K2Bi(IO3)5 (Aem2); r²SCAN; energy above hull 0.0 meV/atom; cohesive energy 3.03 eV/atom; density 4.92 g/cm³; formation energy with spin-orbit coupling -0.697 eV/atom
KCeThTe6 (Amm2); r²SCAN+rVV10; sizes of spin moments (with spin-orbit coupling, Ce) 0.61 μB
LaPt2Sn (P63/mmc); r²SCAN; shear modulus 38.3 GPa; Young's modulus 103 GPa; Poisson ratio 0.34; density 12.1 g/cm³; hydrostatic bulk modulus 100 GPa; universal anisotropy index 0.23
LaAgOS (P4bm); r²SCAN; electrons per atom (filled shells, O 2p) 4.7; band centre from the valence band top (filled shells, O 2p) -2.56 eV; electrons per atom (filled shells, S 3p) 4.9; band centre from the valence band top (filled shells, S 3p) -2.22 eV
YbPd2SiP (I4mm); r²SCAN; volume 17 Å³/atom
YSc2Cu2 (Cmcm); r²SCAN; width of hyperbolic range 0.00 eV; mean interband ε2 from 800 to 2500 nm 34
NiPd6Ag2 (Fmmm); r²SCAN; volume 15 Å³/atom
MgTi2Rh5B2 (P4/mbm); r²SCAN; energy of formation -0.7 eV/atom
WFe2Pt3 (P4/mmm); r²SCAN; energy of formation -0.3 eV/atom
K6Hg3F14 (P3); r²SCAN; net moment 0.1 μB/atom
C14H14BrNO2 (Cc); r²SCAN+rVV10; field gradient Vzz (N) -5.77 ×10²¹ V/m²; field gradient's asymmetry (N) 0.27; quadrupole coupling size (N) 2.85 MHz; highest NQR line (N) 2.33 MHz; field gradient Vzz (Br) 70.6 ×10²¹ V/m²; field gradient's asymmetry (Br) 0.03
V6FeRh (Cmmm); r²SCAN; interband ε2 (3 eV) 25; interband ε2 (5 eV) 9.7
AgTa2S4 (P3m1); r²SCAN+rVV10; mean Bader basin volume (Ag) 19.4 Å³; mean Bader basin volume (Ta) 12.9 Å³; mean Bader basin volume (S) 21.3 Å³
Zr2CuAs (Amm2); r²SCAN; permittivity at 633 nm (ε1) 9.1; permittivity at 633 nm (ε2) 15
Sr3Ca2Sb3 (P63/mcm); r²SCAN+rVV10; log moment slope with log volume -0.06; hydrostatic bulk modulus 35.5 GPa
MnMo2Se4S2 (Cc); r²SCAN+rVV10; electron mass within layers 2.4 m_e; electron density of states mass 5.1 m_e; effective density of conduction states at 300 K 2.9e+20 per cm³; distance to the next conduction band of its spin 0.00 eV; hole mass 0.85 m_e; hole mass within layers 0.89 m_e
Cs2NaLuI6 (Fm-3m); HSE06; calculated band gap 4.4 eV
Sr2NiGe3 (Fmmm); r²SCAN; resistivity times mean free path along worst axis 51.8 ×10⁻¹⁶ Ω m²
Fr3Ca2H7 (I4/mmm); r²SCAN; shear modulus 12.4 GPa; Young's modulus 30.5 GPa; Poisson ratio 0.23; density 4.65 g/cm³; hydrostatic bulk modulus 18.5 GPa; universal anisotropy index 0.52
Ag2CuSiTe4 (I-4); r²SCAN+rVV10; bulk modulus 54 GPa
LaSbAs2 (Cm); r²SCAN+rVV10; bulk modulus 62 GPa
wurtzite-derived beta-copper(I) gallium oxide; r²SCAN shifted to the HSE06 gap; calculated onset above band gap 0.26 eV; onset of direct absorption at 10 per μm 2.32 eV; direct absorption at 589 nm 5.1 per μm; efficiency of an ideal solar cell 0.5 μm thick by direct absorption 22.2 %
ZrRuAs (P-62m); r²SCAN; unscreened plasma energy of free electrons 2.81 eV; least unscreened plasma energy over polarisations 1.94 eV; lowest plasmon 21.04 eV; sunlight absorbed by an opaque piece 47 %; daylight through a 10 nm film 19 %; width of hyperbolic range 0.00 eV
K3NaAm2O6 (C2/c); r²SCAN; energy above hull 0.0 meV/atom; cohesive energy 4.47 eV/atom; density 6.17 g/cm³; formation energy with spin-orbit coupling -2.430 eV/atom